Al3Cu2Ni in P4/mmm | DFT-r2SCAN | optical dielectric constant (real part, 633 nm) -7.9 | imaginary part of the dielectric function at 633 nm 30
rock-salt tin arsenide in Fm-3m | DFT-r2SCAN | L* value 90 | a* 0.00 | yellowness (b*) 0.00 | chroma in the CIE L*a*b* colour space 0.00
CsCdCmSe3 in Cmcm | r2SCAN+rVV10 | distance to the convex hull 0.0 meV atom⁻¹ | cohesion energy 3.94 eV per atom | density ρ 6.33 g cm⁻³ | net magnetic moment 0.00 μB per formula unit | ΔH_f (incl. SOC) -1.537 eV per atom
Cu2IBr in I-42d | r2SCAN+rVV10 | minimum Cu–Br interatomic distance 2.46 angstrom | minimum Cu–I interatomic distance 2.57 angstrom
TiCr2O5 in C2/c | r2SCAN+U | stiffness coefficient c44 118 GPa | stiffness coefficient c55 122 GPa | stiffness coefficient c66 124 GPa | stiffness coefficient c15 50.4 GPa | stiffness coefficient c25 -0.8 GPa | stiffness coefficient c35 -24.9 GPa
NaBaRhH6 in F-43m | DFT-r2SCAN | average electron effective mass 0.68 m0
C6H4N2O in P2_1/c | r2SCAN+rVV10 | n(N 2p) per atom summed over filled states 2.9 | N 2p-band center vs. VBM (occupied states) -4.65 eV
AuLa3GeSe7 in P6_3 | r2SCAN+rVV10 | atomic volume 25.9 Å³ per atom
Zn3CdFr2F12 in R-3m | DFT-r2SCAN | N(E_F) 0.23 per eV per atom
NpInO4 in Cmmm | DFT-r2SCAN | distance to the convex hull 37 meV atom⁻¹ | cohesion energy 5.69 eV per atom | density ρ 8.38 g cm⁻³ | ΔH_f (incl. SOC) -2.695 eV per atom
Ni2NdAs2 in P4/nmm | DFT-r2SCAN | occupied As 4p band center relative to the Fermi level -4.33 eV
UK2I4Br2 in C2/m | DFT-HSE06 | calculated E_gap 2.70 eV
monazite-type calcium sulfate | GW (G0W0@r2SCAN) | calculated E_g (direct) 9.77 eV | renormalisation factor Z at the valence-band maximum 0.81 | quasi-particle pole strength at the conduction band bottom 0.87
VFe4 in I4/m | DFT-r2SCAN | optical dielectric constant (real part, 633 nm) 7.1 | imaginary part of the dielectric function at 633 nm 23
ZnPd2Zr in Pmmn | DFT-r2SCAN | shear modulus G 43.2 GPa | tensile modulus 119 GPa | Poisson's ratio ν 0.37 | density ρ 9.55 g cm⁻³ | incompressibility K 158 GPa | universal anisotropy factor A_U 0.80
Sr2Ni(BO3)2 in C2/m | r2SCAN+U | EFG tensor eigenvalue V_zz for Sr 5.23 ×10²¹ V/m² | EFG asymmetry parameter η at the Sr site 0.05 | Sr quadrupolar coupling constant C_Q (absolute value) 38.6 MHz | highest Sr NQR frequency 6.43 MHz | EFG tensor eigenvalue V_zz for Ni 5.22 ×10²¹ V/m² | EFG asymmetry parameter η at the Ni site 0.04